Calculated properties

At the r2SCAN level, Sn2Al2Ba [P4/nmm, #129] (remark: doubtful) shows a DOS within ~0.2 eV of EF of 0.370 states/eV per atom.
According to r2SCAN, the (110) facet of IrRuO4 [I41md, #109] (film thickness 6.7 Å) has a DOS within ~0.2 eV of EF of 0.751 states/eV per atom.
According to OFR2, the (100) facet of Rh7Nb3 [C2/m, #12] (film thickness 6.9 Å) has a DOS within ~0.2 eV of EF of 0.770 states/eV per atom.
At the HSE12s level, the (100) facet of SnSc5Te5 [C2/m, #12] (film thickness 18.4 Å) shows a DOS within ~0.2 eV of EF of 0.358 states/eV per atom.
At the r²SCAN+rVV10 level, the (001) facet of Al12V [Im-3, #204] (film thickness 7.5 Å) (remark: doubtful) shows a DOS within ~0.2 eV of EF of 0.350 states/eV per atom.
According to HISS+SOC, the (11-20) facet of Y3Sb2Se [P-3m1, #164] (film thickness 8.5 Å) has a DOS within ~0.2 eV of EF of 0.375 states/eV per atom.
According to HSE12s, the (001) facet of In2PdSc [Cmcm, #63] (film thickness 10.9 Å) has a DOS within ~0.2 eV of EF of 0.478 states/eV per atom.
According to HSE12s, the (110) facet of Ga2Co3V [P4/mmm, #123] (film thickness 7.6 Å) has a DOS within ~0.2 eV of EF of 0.372 states/eV per atom.
At the r²SCAN+SOC level, the (110) facet of ZnRhHfSc [P4mm, #99] (film thickness 6.9 Å) shows a DOS within ~0.2 eV of EF of 0.811 states/eV per atom.
According to r2SCAN, the (100) facet of PdHf2Si2 [Immm, #71] (film thickness 5.7 Å) has a DOS within ~0.2 eV of EF of 0.589 states/eV per atom.
According to HISS, CoIrSc2 [Fm-3m, #225] has a DOS within ~0.2 eV of EF of 0.292 states/eV per atom, a spin polarization near the Fermi level of -16.31 % and a maximum local spin moment of 1.589 μB.
According to r2SCAN, the (0001) facet of Ni3Co4 [P63/m, #176] (film thickness 9.9 Å) has a DOS within ~0.2 eV of EF of 0.894 states/eV per atom and a maximum local spin moment of 2.031 μB.
According to r²SCAN+SOC, WTa4 [I4/m, #87] has a DOS within ~0.2 eV of EF of 1.025 states/eV per atom.
According to PBEsol, the (110) surface of VW8 [I4/mmm] (19.9 Å film) (remark: doubtful) has a DOS within ~0.2 eV of EF of 0.583 states/eV per atom.
According to PBEsol+SOC, Ni3Pt [I4/mmm, #139] has a DOS within ~0.2 eV of EF of 1.631 states/eV per atom, a maximum local spin moment of 0.677 μB and a highest atom-resolved orbital moment mL in absolute value of 0.102 μB.
At the HSE12s level, PtRu [R-3m, #166] shows a DOS within ~0.2 eV of EF of 0.758 states/eV per atom and a ⟨vF⟩ of 6.851 10⁵ m/s.
According to PBEsol, the (010) facet of HfSc4Y [Amm2, #38] (film thickness 9.8 Å) has a DOS within ~0.2 eV of EF of 1.614 states/eV per atom.
According to PBEsol, the (001) facet of TaVO4 [P21/c, #14] (film thickness 7.5 Å) has a DOS within ~0.2 eV of EF of 0.319 states/eV per atom, a spin polarization near the Fermi level of 99.62 % and a maximum local spin moment of 1.663 μB.
At the r2SCAN level, the (11-20) facet of InNbS2 [P-6m2, #187] (film thickness 9.8 Å) (remark: doubtful) shows a DOS within ~0.2 eV of EF of 0.354 states/eV per atom.
At the PBEsol level, Zn2PtZr [F-43m, #216] shows a DOS within ~0.2 eV of EF of 0.405 states/eV per atom, a ⟨vF⟩ of 3.511 10⁵ m/s, a polycrystalline shear modulus in the Voigt-Reuss-Hill approximation of 28.35 GPa, an E_Hill of 80.11 GPa, an elastic constant C11 of 165.1 GPa and an elastic constant C12 of 147.2 GPa.
At the HSE12 level, the (101) facet of SnSr4P [P4/mmm, #123] (film thickness 13.1 Å) shows a DOS within ~0.2 eV of EF of 0.473 states/eV per atom.
According to N12, the (001) facet of CrCoP2 [P21/m, #11] (film thickness 5.8 Å) has a DOS within ~0.2 eV of EF of 0.798 states/eV per atom, a spin polarization near the Fermi level of -22.05 % and a maximum local spin moment of 1.136 μB.
At the r2SCAN level, Ni2PdGe2 [Pm, #6] shows a DOS within ~0.2 eV of EF of 0.433 states/eV per atom.
According to PBEsol, the (001) facet of FeAs4 [C2/m, #12] (film thickness 4.6 Å) has a DOS within ~0.2 eV of EF of 0.566 states/eV per atom, a spin polarization near the Fermi level of -46.47 % and a maximum local spin moment of 0.917 μB.
According to PBEsol, the (010) facet of RuTa5 [Cmmm, #65] (film thickness 6.8 Å) has a DOS within ~0.2 eV of EF of 1.029 states/eV per atom.
At the HSE06 level, the (100) facet of CrP2 [C2/m, #12] (film thickness 7.1 Å) shows a DOS within ~0.2 eV of EF of 0.212 states/eV per atom.
At the r2SCAN level, the (100) facet of Ir2Fe [C2/m, #12] (film thickness 14.0 Å) (remark: not the ground state) shows a DOS within ~0.2 eV of EF of 0.919 states/eV per atom, a spin polarization near the Fermi level of 2.25 % and a maximum local spin moment of 3.200 μB.
At the PBEsol level, the (10-11) facet of Cu2YMg4 [R-3m, #166] (film thickness 4.1 Å) shows a DOS within ~0.2 eV of EF of 0.675 states/eV per atom.
According to HISS, Nb2VSi2 [P4/mbm] has a DOS within ~0.2 eV of EF of 0.386 states/eV per atom.
At the HSE12 level, the (11-20) facet of Al2EuGe2 [P-3m1, #164] (film thickness 6.3 Å) shows a DOS within ~0.2 eV of EF of 0.111 states/eV per atom, a spin polarization near the Fermi level of 59.93 % and a maximum local spin moment of 6.970 μB.
According to HSE06, the (10-10) facet of CdPdLa [P-62m, #189] (film thickness 19.8 Å) has a DOS within ~0.2 eV of EF of 0.615 states/eV per atom.
At the HSE06 level, the (110) facet of Ag3Y2Ba [P4/mmm, #123] (film thickness 7.9 Å) shows a DOS within ~0.2 eV of EF of 0.881 states/eV per atom.